arsenic dangling-bond site (2 Ga + 1 In back bonds) with extra F near the interface that Al$_2$O$_3$ forms with the (110) surface of In$_{0.5}$Ga$_{0.5}$As, 1.0 Å into the In$_{0.5}$Ga$_{0.5}$As from interface 2, lower (110) face of In$_{0.5}$Ga$_{0.5}$As against Al$_2$O$_3$ / HSE06 (remark: one site in one model; the site was built around H, so may be tight; a lower structure may be missing; the passivant doesn't stay bonded at the defect; the defect moves or rebonds away from this site; not checked against measurements) / binding energy (positive if bound) relative to interstitial F 8.0 Å into the In0.5Ga0.5As (Fermi level at the CBM of In0.5Ga0.5As): 0.16 eV